First-principles data

According to DFT-HSE06, GaAs (space group P42/mnm, #136) ((001) plane strained biaxially by +2.4%) has a strain perpendicular to the (001) plane of -1.137 %.